Computed values

crystal & symmetry & case & theory & remark & result & expt. \\
\hline
rhombohedral La$_4$ZnAg$_2$Ga & R$\bar{3}$m, No. 166 & - & SevenNet-l3i5 (machine-learned potential) & - & c$_{44}$ 13.65 GPa; Poisson's ratio from the Hill-averaged bulk and shear moduli 0.353; aggregate compressional wave velocity V$_P$ 3.163 km s⁻¹; v$_t$ (polycrystal) 1.506 km s⁻¹; θ$_D$^el 166.6 K & - \\
monoclinic K$_2$Al$_2$Se$_3$S & Pm, No. 6 & - & GGA-PBEsol & - & crystal density 2.650 g/cc; mean nearest-neighbour (NN) spacing 2.565 Å; length of lattice vector a 6.782 Å; length of lattice vector b 5.943 Å; lattice constant c 7.071 Å; interaxial angle β in the conventional cell 118.1 deg & - \\
tetragonal Co$_3$Pd$_2$ & P4/mmm, No. 123 & on the lattice of Co3Ni2 & BEEF-vdW & - & DOS within ~0.2 eV of E$_F$ 0.953 states/eV per atom; spin polarization near the Fermi level -68.78 %; largest on-site spin moment 1.773 Bohr magnetons & - \\
monoclinic calcium metavanadate & C2/m, No. 12 & -0.5% uniaxial strain along [010] & GGA-PBEsol & doubtful & orientationally averaged effective hole mass (harmonic average) 3.750 m0 & - \\
rhombohedral CoIn$_2$TiO$_6$ & R3, No. 146 & +2.25% biaxial strain in the (0001) plane & HSE12s & - & net magnetic moment μ 0.30 μB per atom & - \\
orthorhombic MgPtSi & Pnma, No. 62 & - & TM & - & enthalpy of formation -0.70 eV/atom & - \\
tetragonal TaNbRe$_4$Mo$_2$ & P$\bar{4}$m2, No. 115 & - & PET-OMat-S (machine-learned potential) & - & cell volume per atom 15.9 Å3/atom & - \\
moganite (silica) & - & -1.6% biaxial strain in the (010) plane & GGA-PBEsol & - & conduction-band effective mass 0.49 m0 & SiO2 (amorphous): electron mass 0.5 m_e (film, tunnelling effective mass, thermally grown thin oxide, Fowler-Nordheim tunnelling) \\